When a sheet of BiSbTe3 (R3m) (2-layer stack) is calculated with PET-OMAD-S+D3(BJ) (machine-learned potential), the cleaving energy is 0.76 J m-2.
When a sheet of PtTiSe2Te2 (Cm) (2-layer stack) is calculated with DFT (LDA), the cleaving energy is 0.38 J m-2.